Computed values

When S adatom on a bare Mo(110) slab (coverage 0.89 per nm²) is calculated with RPBE, the shortest adsorbate–surface S–Mo distance is 2.41 angstrom.